First-principles data

Formula  Method  Remark  Result
elementary step cyclo[CCH(O)CHCHCHCH]* + O* -> cyclo[CCH(O)CCHCHCH]* + OH* on the Mo(111) surface  rev-vdW-DF2  -  C-H bond length in the transition state (breaking bond) 1.43 Å; H-O bond length in the transition state (forming bond) 1.17 Å; imaginary frequency of the transition state (magnitude, rigid slab) 1243 cm⁻¹; q_Bader(ads) at the TS -2.63 e; ZPE difference between transition state and initial state -0.13 eV
reaction Ru(Cp)* → Ru(cyclo[CCHCHCHCH])* + H* on Ru(10-15)  rev-vdW-DF2  the barrier may be far too high, as the path may not begin at the reactant's lowest pose  C-H bond length in the transition state (breaking bond) 1.53 Å; imaginary frequency of the transition state (magnitude, rigid slab) 954 cm⁻¹; q_Bader(ads) at the TS -0.11 e; ZPE difference between transition state and initial state -0.14 eV
CHC + O → C2 + OH reaction with all species adsorbed on Ir(111)  rev-vdW-DF2  -  C-H bond length in the transition state (breaking bond) 1.37 Å; H-O bond length in the transition state (forming bond) 1.23 Å; imaginary frequency of the transition state (magnitude, rigid slab) 1286 cm⁻¹; q_Bader(ads) at the TS -1.07 e; ZPE difference between transition state and initial state -0.13 eV